{"compound": "AsO8Sc2V", "space_group": "I-4", "system": "uniaxial strain ∥ [001]: +2%", "method": "HSE", "lattice parameter a [angstrom]": 4.809, "c-axis length [angstrom]": 10.89, "density [g/cm³]": 4.532, "mean nearest-neighbour distance [angstrom]": 1.787, "distance from scandium to the closest atom in its first coordination shell [angstrom]": 2.161, "longest center-to-vertex distance in the Sc coordination polyhedron [angstrom]": 2.335}
{"compound": "ordered PbS0.6Se0.4", "space_group": "Immm", "method": "GGA-PBEsol", "lattice parameter a [angstrom]": 4.227, "lattice parameter b [angstrom]": 5.991, "c-axis length [angstrom]": 21.15, "density [g/cm³]": 7.998, "mean nearest-neighbour distance [angstrom]": 2.962}
{"compound": "CuO8P2Zn2", "space_group": "P-1", "system": "-1.2% biaxial strain parallel to (100)", "method": "HSE", "lattice parameter a [angstrom]": 4.909, "lattice parameter b [angstrom]": 5.173, "c-axis length [angstrom]": 6.449, "density [g/cm³]": 4.433, "mean nearest-neighbour distance [angstrom]": 1.629, "distance from oxygen to the closest atom in its first coordination shell [angstrom]": 1.511}
{"compound": "Se", "space_group": "C2/c", "system": "at 4 GPa", "expt.": "Se (α, blue, hexagonal, P3121) at ambient pressure: density 4.79 g/cm³ (293 K)", "method": "rev-vdW-DF2", "lattice parameter a [angstrom]": 13.37, "lattice parameter b [angstrom]": 10.31, "c-axis length [angstrom]": 8.016, "density [g/cm³]": 5.405, "mean nearest-neighbour distance [angstrom]": 2.392, "distance from selenium to the closest atom in its first coordination shell [angstrom]": 2.367}
{"compound": "Gd3OSn", "space_group": "Pm-3m", "method": "GGA-PBEsol", "lattice parameter a [angstrom]": 4.763, "density [g/cm³]": 9.319, "mean nearest-neighbour distance [angstrom]": 2.579}
{"compound": "BaSbH", "space_group": "P1", "system": "-1.5% biaxial strain in the (010) plane", "method": "GGA-PBEsol", "lattice parameter a [angstrom]": 5.284, "lattice parameter b [angstrom]": 5.478, "c-axis length [angstrom]": 6.442, "density [g/cm³]": 5.288, "mean nearest-neighbour distance [angstrom]": 2.128, "distance from antimony to the closest atom in its first coordination shell [angstrom]": 2.708}
{"compound": "CaNiSb2", "space_group": "P4/nmm", "method": "GGA-PBEsol", "lattice parameter a [angstrom]": 4.314, "c-axis length [angstrom]": 9.643, "density [g/cm³]": 6.336, "mean nearest-neighbour distance [angstrom]": 2.817}
{"compound": "AgNiS2", "space_group": "P63/mmc", "method": "r²SCAN", "lattice parameter a [angstrom]": 3.360, "c-axis length [angstrom]": 14.28, "density [g/cm³]": 5.488, "mean nearest-neighbour distance [angstrom]": 2.303, "distance from silver to the closest atom in its first coordination shell [angstrom]": 2.375, "longest center-to-vertex distance in the Ag coordination polyhedron [angstrom]": 2.375}